DFT results

At the rev-vdW-DF2 level, a fully strained (unrelaxed in-plane) epitaxial Ni layer on Al(100) (remark: the same calculation in r2SCAN+rVV10 missed its lab check on wetting; the program warned about an electronic state) shows a binding energy per atom of the first monolayer against free atoms (positive if bound) of 5.03 eV.

At the r2SCAN+rVV10 level, one W atom on free-standing monolayer 1H-MoS2 with Re in place of one Mo (at the transition state for passing through) shows a distance from the sheet's mid-plane of 0.35 Å, a Bader charge of W of 1.34 e, a Hirshfeld moment of W of 0.03 μB, a net spin moment of 1 μB, a shortest W-S distance of 2.33 Å and a shortest W-Mo distance of 2.47 Å.

At the B2GP-PLYP-D3(BJ)//ωB97X-D3(BJ) level, the gas-phase ion-pair dissociation e⁻ + V(O)H3 → V(O)H2⁺ (rearranged) + H⁻ + e⁻ (remark: not checked against measurements) shows a thermochemical threshold energy at 0 K of 9.17 eV.

At the HSE06-D3(BJ)//r2SCAN+rVV10 level, the reaction Ga* + 3 F* + 2 Htfac(g) → Ga vacancy + GaF(tfac)2(g) + 2 HF(g) (tfac = trifluoroacetylacetonate) at a top Ga atom (originally bonded to 3 F and 2 O) on fluorinated beta-Ga2O3(010), 11.6 F/nm² (surface area of 1.37 nm² per cell) (remark: r2SCAN+rVV10 missed its lab check on which materials etch; the surface is metastable, as it has a lower form) shows an overall reaction energy per atom removed of 3.34 eV.

According to ωB97M-V//ωB97X-D3(BJ), the gas-phase dissociation InH2(OEt)⁻ → InH(OEt)⁻ + H (remark: not checked against measurements) has a dissociation energy at 0 K of 1.81 eV.

At the B3LYP-D4/C-PCM level, the second transition state in the aqueous cleavage of the Ge-H bond of Ge(SiH3)(OH)2-H (a cluster model of SiGe) by OH⁻ (3 further explicit waters, etchant at 1 mol/L, associative path; at this point: Ge-H breaks) shows a Ge-H distance (bond to the leaving group) of 2.602 Å and a magnitude of the imaginary frequency of 133 cm-1.

According to LAK on r2SCAN geometries, an In atom (bonded to 5 O at 2.07 to 2.21 Å) in a-InGaO (In:Ga = 1:2) (defect-free quenched configuration #2) (remark: such values missed their lab check, which had only other elements; a learned potential made the glass) has a quadrupole coupling C_Q of ¹¹⁵In of -183 MHz.

According to ωB97M-V//ωB97X-D3(BJ), the SiH2(NC4H8)⁻ + H dissociation channel of electron attachment to an isolated SiH3(NC4H8) molecule (ligand: pyrrolidino) (remark: not checked against measurements) has a thermochemical threshold energy at 0 K of 2.59 eV.

At the PBE0-D3(BJ)//ωB97X-D3(BJ) level, the dipolar dissociation (DD) channel e⁻ + MoO2ClI → O⁻ + [MoOClI]⁺ + e⁻ (gas phase) (remark: not checked against measurements) shows a thermochemical threshold energy at 0 K of 13.33 eV.

At the r2SCAN on r2SCAN+rVV10 geometries level, a freestanding HfO2 membrane with (010) faces and 2 cation layers, derived from the centrosymmetric Pbcn polymorph (Miller indices referred to a 4.9 × 5.7 × 5.2 Å cell, clean surface) (remark: not checked against measurements) shows a surface energy (mean of both faces) of 1.47 J/m2, an energy relative to the bulk monoclinic (P21/c) phase of 1265.8 meV per cation, an energy of the crystal that it was cut from relative to the bulk monoclinic (P21/c) phase of 92.7 meV per cation and a magnitude of the difference between its faces' vacuum levels of 0.00 eV.

At the RPBE//rev-vdW-DF2 level, surface decomposition of HN(CH3)2* to N(CH3)2* + H* on the Si termination of Mo5Si3(110) (remark: not checked against measurements) shows a reaction energy (each species adsorbed separately) of -0.58 eV.

According to rev-vdW-DF2//r2SCAN+rVV10, the reaction Ru(dmbd)(CO)3 → Ru(dmbd)(CO)2* + CO (Ru(dmbd)(CO)3 = tricarbonyl(2,3-dimethylbutadiene)ruthenium) at a full inhibitor layer of acetic acid (bound by AcOH + NH2* → C2H3O2* + NH3; 4.3 per nm²) on amorphous Si3N4 with 4.3 NH2 and 4.3 NH per nm² (1.16 nm² cell) (remark: not checked against measurements; a spectator ligand has slipped on or left its metal; its edge-sharing tetrahedra may be unusually reactive; one patch of a glass that a learned potential made; the slab has a lower form) has a transition-state energy (relative to the separated reactants) of 2.23 eV, an activation barrier (from the adsorbed state) of 2.84 eV, a shift of the transition-state energy by the inhibitor (inhibited less uninhibited surface, each at its best site) of 1.19 eV and a reaction energy (from the separated reactants to the adsorbed products) of 2.06 eV.

According to r2SCAN+rVV10, a (001)-oriented SrRuO3/P4mm-PbTiO3/SrRuO3 heterostructure with RuO2-terminated electrodes under short-circuit boundary conditions (25 cation planes thick, ending in PbO, cubic perovskite SrRuO3 strained to fit the film, abrupt single-domain model, planes counted from the interface that the polarization points away from) (remark: not checked against measurements) has a density of states at the Fermi level in cation plane 19 of 2e-06 per eV per cation, a density of states at the Fermi level in cation plane 20 of 7.6e-05 per eV per cation, a density of states at the Fermi level in cation plane 21 of 5.9e-05 per eV per cation, a density of states at the Fermi level in cation plane 22 of 0.0026 per eV per cation, a density of states at the Fermi level in cation plane 23 of 0.0032 per eV per cation and a density of states at the Fermi level in cation plane 24 of 0.036 per eV per cation.

At the DFT (r2SCAN) level, S incorporated on the N sublattice in wurtzite aluminium nitride (P63mc, hexagonal) shows a Bader charge of the S atom (defect charge +1) of -1.74 e.

At the rev-vdW-DF2 level, C2H6 adsorbed on Si-terminated C49-TiSi2(021) (axes a < c < b) shows a C-H bond length within the adsorbate of 1.10 Å and a C-C bond length within the adsorbate of 1.53 Å.

At the DD-PBE0 on HSE06 geometries level, a complex of Mg incorporated on the Si sublattice and a H interstitial defect in 4H-carborundum (4H, q = +1, S = 1, Si(k) site, approx. Cs point group) shows a net spin on all the C atoms of 1.82 electrons, a net spin on all the H atoms of 0.00 electrons, a net spin on all the Mg atoms of 0.09 electrons and a net spin on all the Si atoms of 0.09 electrons.

According to HSE06//r2SCAN+rVV10, the removal of one surface atom as AlCl3(g) on surface obtained from bare a-Al2O3 by exchanging 5.4 O per nm² for 2 Cl apiece (surface area of 1.11 nm² per cell) (remark: not checked against measurements; a rebuilt layer, which a real surface needn't reach; an upper bound; one patch of a glass that a learned potential made) has a removal energy (at the easiest site found, with any ligands taken from the surface) of 0.64 eV.

According to DFT (PBEsol), polar orthorhombic HfO2 doped with 75% Zr (cation-site basis), dopant-ordered by filling adjacent cation planes perpendicular to the Pca2_1 c axis in turn (Zr24Hf8O64 cell at its equilibrium lattice parameters) (remark: not checked against measurements) has a Hill bulk modulus of 212 GPa and a Hill shear modulus of 106 GPa.

According to r2SCAN ΔSCF on r2SCAN+rVV10 geometries, an N atom (bonded to 2 C and Sn; one of 2 alike) of intact adsorbed Sn(NMe2)4 on Ru(0001), with a quarter layer of O in hcp hollows (2×2) (coverage 0.99 per nm²) (remark: not checked against measurements; at best metastable, as a reacted form is lower; a bond of the surface opens) has a core-level N 1s binding-energy shift (relative to N bonded to 2 C and Sn in gaseous Sn(NMe2)4, after adding the adsorbate-free surface's work function) of -1.12 eV, an initial-state part of the N 1s shift (relative to N bonded to 2 C and Sn in gaseous Sn(NMe2)4, after adding the adsorbate-free surface's work function) of 0.74 eV and a final-state (screening) part of the N 1s shift (relative to N bonded to 2 C and Sn in gaseous Sn(NMe2)4, after adding the adsorbate-free surface's work function) of -1.86 eV.

At the ωB97M-V//ωB97X-D3(BJ) level, the reactant complex of the gas-phase oxygen transfer MoOCl3 + CO → MoCl3 + CO2 (calculated as a doublet) (remark: not checked against measurements) shows an enthalpy at 298 K relative to the separated reactants of -43.7 kJ/mol.

At the ωB97M-V//ωB97X-D3(BJ) level, gas-phase cleavage of the parent ion SiOCl(OH)⁺ into the fragment ion SiCl(OH)⁺ and atomic O (remark: not checked against measurements) shows a dissociation energy at 0 K of 4.38 eV.

At the rev-vdW-DF2 level, a 5-layer stack of WS2 in AbA BcB CaC AcA CaC stacking (sites lettered from the bottom, anions in capitals) (remark: not checked against measurements) shows a valence band maximum relative to the vacuum above of -5.383 eV and a conduction band minimum relative to the vacuum above of -4.319 eV.

At the r2SCAN+rVV10 level, polar o-ZrO2 with 6.25% of the cations replaced by Sc and 1.56% of the O sites left vacant as compensation ((111) film, equibiaxial strain -2%, one SQS realization (Zr30Sc2O63), lowest unconstrained path found for polarization switching in 32 f.u.) (remark: not checked against measurements; its saddle is one of uniform reversal) shows a switching barrier of 17.3 meV per formula unit.

At the r2SCAN with a full core hole level, an O atom (neighbours Ga at 1.84 Å (which has 4 O), Ga at 1.90 Å (4 O), Zn at 2.12 Å (4 O)) in amorphous In-Ga-Zn oxide (In:Ga:Zn = 1:3:6) (defect-free, quenched sample 2, 1 eV broadening, energy scale calibrated to ZnO's measured peak) (remark: not checked against measurements; a learned potential made the glass) shows a peak cross-section of the O K-edge absorption (the only peak) of 1.36 Mb.

According to HISS, regular indium-oxygen bond near the interface of amorphous Al2O3 on amorphous InGaZnO4 (3.3 Å into the amorphous InGaZnO4 from interface 2, total charge 0, reaction: In-O + H2O → In-OH + H-O) (remark: one path at one site in one model; may include a change elsewhere in the stack; the products have a lower arrangement; not checked against measurements) has a reverse barrier of 0.09 eV and a reaction energy (final less initial state) of 0.41 eV.

At the r2SCAN-D4//ωB97X-D3(BJ) level, gaseous Rh(EtCp) (name: (ethylcyclopentadienyl)rhodium) (remark: not checked against measurements) shows a vertical ionization energy of 6.36 eV, an adiabatic ionization energy of 6.17 eV, a vertical electron affinity of 0.76 eV, an adiabatic electron affinity of 0.79 eV and an anion vertical detachment energy of 0.84 eV.

At the r2SCAN+rVV10 level, MoCl5 adsorbed on hydroxylated wurtzite ZnO(10-10), with 3.0 terminal OH, 3.0 bridging OH and 3.0 H2O per nm² (coverage 0.75 per nm², intact) (remark: at best metastable, as a reacted form is lower in r2SCAN+rVV10; a bond of the surface opens) shows a net Bader charge on the adsorbate of -0.63 e, a vacuum level shift on adsorption of 1.36 eV and a magnitude of the adsorbate's Hirshfeld spin moment of 1.05 μB.

At the DFT (PBEsol) level, Ruddlesden-Popper Sr3Ti2O7 with 1 Ca for Sr in 2 formula units (stress-free, space group P1, the ideal Ruddlesden-Popper cell's axes a ≤ b) (remark: the same calculation in r2SCAN+rVV10 missed its lab check; the cell is polar, so this may be a frozen ferroelectric's response) shows a soft-mode frequency along a of 95 cm-1, a soft-mode frequency along b of 98 cm-1, a soft-mode frequency along c of 198 cm-1, a soft-mode share of the ionic permittivity along a of 0.51, a soft-mode share of the ionic permittivity along b of 0.11 and a soft-mode share of the ionic permittivity along c of 0.30.

Experimentally, ZrN (Fm-3m) has a = 4.62 Å (NaCl type (B1)). According to DFT (PBEsol), B1 zirconium(III) nitride has a lattice constant a of 4.552 Å.

At the r2SCAN+rVV10 level, an inhibitor layer of (diethylamino)trimethylsilane (bound by SiMe3(NEt2) → SiC7H18N* + ½ H2) on pristine (100) surface of TiN (grafting density 0.6 molecules/nm², 1.78 nm² simulation cell) (remark: this layer may not form) shows a mean length of the C-Ti bonds to the surface of 2.19 Å, a mean length of the N-Ti bonds to the surface of 2.62 Å, a mean Bader charge of a molecule's largest adsorbed fragment of -0.61 e and a change in the cell's dipole moment from the uninhibited surface (positive if its positive end points outward) of 0.04 e Å.

According to rev-vdW-DF2, the band of the antisymmetric N-H stretch of weakly hydrogen-bonded NH2 bonded to Ga (the lower in wavenumber of 2 such; 3 modes per cell) on GaN(0001), with NH2 on three in four of the top Ga atoms and NH3 on the rest (1.0 nm² cell) (remark: the slab has an unscreened polarization field) has a harmonic wavenumber (intensity-weighted mean) of 3391 cm-1.

According to RPBE//rev-vdW-DF2, *CH3OH + *F → *CH3O + *HF on Mo(110) (remark: not checked against measurements) has a reaction energy (each species adsorbed separately) of 0.17 eV.